First-principles data

Calculations on SnPb₂S₃ (space group No. 71) (+1.5% biaxial strain in the (001) plane) with WC yield a calculated energy gap of 0.0 eV. With DFT-LDA, we obtain for thortveitite-type indium germanate (at 10 GPa) a calculated energy gap of 2.3 eV. As measured, In2Ge2O7 (C2/m) at ambient pressure has a band gap of 4.43 eV. Calculations on Ge₃SSe₂ (space group No. 139) with HSE06@PBE yield a calculated energy gap of 0.0 eV. With RPBE, we obtain for CaAl₂HfO₆ (space group No. 123) (on the lattice of SrAl2HfO6) a calculated energy gap of 2.2 eV.